Computed values

Calculations on a (101) film of Mg5PdAg4 (about 13 Å thick ({510} on the underlying cubic axes)) with vdW-DF2 yield a workfunction of 4.02 eV.

With r2SCAN+D3(BJ), we obtain for a neutral Sn vacancy (site 1 of 3) in ZrSn3S7Te (P3m1) (36-atom cell, from the pure elements) an E_form of 0.67 eV.

Calculations on vanadium-site Nb in GaNi2V (I4/mmm, no. 139) (1 out of 8) with MS-B86bl yield a near-Fermi-level density of states (DOS, window half-width ≈ 0.4 eV) of 0.788 states/eV per atom.

With HISS, we obtain for Se-site S in a sheet of SbSeCl (1 out of 10) an ionisation energy of 6.68 eV.

Calculations on Ca-site Cd in Pd6Ca2As3 (P31m, no. 157) (1 out of 6) with MACE-MPA-0 (machine-learned potential) yield a substitution energy of 2.63 eV.

With HSE, we obtain for the (100) surface of Mg6AuGa (I4/mmm) (7.4 Å film) a computed energy band gap of 0.00 eV.

With GGA-PBEsol, we obtain for Ni5Co3 (Cmmm, no. 65) an E_form of 0.01 eV/atom.

Calculations on a neutral missing Cl atom (4-fold site) in KGeCl3 (P-1, no. 2) (30-atom supercell, referenced to the pure elements) with r2SCAN+D3(BJ)-ATM (remark: doubtful: it includes the strain energy of another functional's geometry) yield an E_form of 3.03 eV.

Calculations on NiPt2Fe (C2/m, no. 12) with PBEsol+DMFT yield a largest persistent d-electron local moment in the paramagnet of 2.819 μ_B and a max. d-shell μ_inst of 2.982 μ_B.

With MACE-MPA-0 (machine-learned potential), we obtain for Hf substituting for Mo in WMoSi2 (P4mm) (1 in 8) a substitution energy of 0.40 eV.

With DFT-LDA, we obtain for the (11-20) face of ZnHg4Se2Te3 (R3m, no. 160) (4.4 Å thick film) (remark: doubtful: it includes the strain energy of another functional's geometry) a surface energy σ of 0.20 J/m2.

Calculations on Mg-site Ag in zincblende MgSe (1 out of 27) with GGA-PBEsol yield a computed largest energy gap near the Fermi level of 2.044 eV and a computed E_gap (HOMO-LUMO) of 0.000 eV. Measurements on undoped MgSe (zinc blende, F-43m) find a band gap of 4.05 eV (300 K).

Calculations on the (11-20) face of Al2InB2As5 (R3m, no. 160) (5.7 Å thick film) with HSE yield a computed min. direct gap of 0.962 eV.

Calculations on a two-dimensional (2D) nanosheet of Sb2STe2 (P2/m, no. 10) (layer number N = 1) with DFT-LDA yield an ionisation energy of 5.42 eV.

Calculations on neutral Ni on the Ru site (next to 9 Al, 1 Ni and 4 Ru) in Al6AgNiRu2 (Amm2, no. 38) (30-atom supercell, referenced to the pure elements) with OFR2 (remark: doubtful: it includes the strain energy of another functional's geometry) yield an E_form of 1.05 eV.

With DFT-LDA, we obtain for Al7Ag5 (Pm, no. 6) a near-Fermi-level density of states (DOS, window half-width ≈ 0.4 eV) of 0.297 states/eV per atom.

With HSE, we obtain for the (110) surface of Fe2CoPt2Ni (P4mm) (3.7 Å film) a near-Fermi-level density of states (DOS, window half-width ≈ 0.2 eV) of 0.204 states/eV per atom, a near-EF spin polarization of -3.29 % and a maximum atom-resolved spin moment of 3.527 μ_B.

With GGA-PBEsol, we obtain for MoTa2N3 (Pmc21, no. 26) a near-Fermi-level density of states (DOS, window half-width ≈ 0.4 eV) of 0.415 states/eV per atom.

With HISS+SOC, we obtain for Sc2As (P4/nmm, no. 129) a near-Fermi-level density of states (DOS, window half-width ≈ 0.2 eV) of 0.596 states/eV per atom.

With r²SCAN, we obtain for N-site S (site 4 of 8) in Sc5Y3N8 (Cm, no. 8) (1 out of 16) a substitution energy of 0.66 eV.

Calculations on a thin (101)-oriented layer of RhNb (thickness ≈ 11 Å) with HSE yield a near-Fermi-level density of states (DOS, window half-width ≈ 0.2 eV) of 0.514 states/eV per atom.

Calculations on In3CuSr (I4mm, no. 107) with MACE-MPA-0 (machine-learned potential) yield a bulk modulus B0 of 44 GPa.

Calculations on Be3HgS4 (P-43m) with DFT-LDA yield a CBM effective mass of 0.20 m_e.

With GGA-PBEsol, we obtain for Ga6ZnCa2 (C2/m, no. 12) a near-Fermi-level density of states (DOS, window half-width ≈ 0.4 eV) of 0.333 states/eV per atom.